Simulation summary

NiPd7Cu2Ag2 in P1
functional: EAM (force field)
transverse speed of sound in a polycrystal: 1.985 km/s
elastic Debye temperature: 274.1 K

ordered BaYSb0.5As0.5 in Cmcm, #63
functional: MACE-MPA-0 (machine-learned potential)
transverse speed of sound in a polycrystal: 1.809 km/s
elastic Debye temperature: 183.9 K